First-principles data

[r2SCAN+rVV10] HfS2 (space group P-3m1), 1T polytype, in shear on (0001) along [2-1-10], other stresses relaxed (remark: the indices depend on the axes' setting, which may be turned 180° about c from the usual one): minimum Hf–S distance at maximum stress among atoms that are neighbors in the unstrained crystal = 2.54 Å, d_max(Hf–S) at peak stress over pairs that are neighbors at zero strain = 2.54 Å